DFT results

Task: estimate the HSE03 result for Ta5Pd in Cmmm.
Answer: lowest optical phonon frequency at Γ (imaginary shown as negative) 91.48 cm^-1

Task: estimate the r2SCAN meta-GGA result for CuSn2 in Fm-3m.
Answer: VRH shear modulus G 12.85 GPa, Young's modulus (Voigt–Reuss–Hill average) 36.40 GPa, C11 113.3 GPa, C12 51.75 GPa, C44 6.50 GPa and Voigt-Reuss-Hill Poisson ratio ν_VRH 0.416

Q: What does DFT-LDA give for Pb2TeBr2 in R-3m?
A: The hole conductivity effective mass (directional harmonic mean) is 0.521 mₑ, the VRH shear modulus G is 12.08 GPa, the Young's modulus (Voigt–Reuss–Hill average) is 31.14 GPa, the C11 is 49.87 GPa and the C12 is 16.13 GPa.

Task: estimate the r2SCAN meta-GGA result for Ta3VC2Si2 in Pm.
Answer: cell parameter a 5.375 Å, unit cell dimension b 3.146 Å, c lattice constant 6.445 Å, D_calc 10.60 g/cm³, mean distance to the closest neighbouring atom 2.209 Å and conventional-cell β 104.3 deg